DFT results

We ran DD-PBE0 on HSE06 geometries on osmium at the aluminum position in alpha-aluminium oxide [R-3c, #167] (charge +2, spin 3/2, about C3 symmetry, nucleus: O with 3 Al at 1.92 to 2.11 Å and 1 Os at 1.96 Å, 1.96 Å from the atom with the most spin, mean of 3 alike) (remark: the sign means little, as η is near 1) and found that its CQ(¹⁷O) is -3.48 MHz.
We ran r²SCAN on HSE06 geometries on indium at the hafnium position in ferroelectric orthorhombic hafnium dioxide (charge -2, spin 1/2, about C1 symmetry, nucleus: O with 2 Hf at 1.97 to 2.06 Å and 1 In at 2.29 Å, 2.29 Å from the atom with the most spin) (remark: this charge is never the stable one; the electron may be partly the host's own) and found that its CQ(¹⁷O) is 1.68 MHz and its local spin population from Voronoi analysis is 0.045 electrons.